| Crystal | Theory | ETS − EIS, with the adsorbed reactant as initial state [eV] |
|---|---|---|
| the reaction CH3C(C)CH3* → CH3C(C)CH2* + H* on Ru(10-11) | RPBE//rev-vdW-DF2 | 0.43 |